DFT results

According to r²SCAN+SOC, a substitutional selenium impurity at the tellurium site (Se_Te) (next to 4 Ba and 2 La) in tetragonal BaLaTe₂ (P4/mmm) (1 in 16) has a DOS within ~0.4 eV of EF of 0.555 states/eV per atom. At the PBEsol level, Cs substituting for Sr in SrAgP (P63/mmc) (1 in 18) shows a calculated largest eigenvalue gap in the neighborhood of the Fermi level of 0.216 eV and a calculated E_LUMO − E_HOMO of 0.000 eV.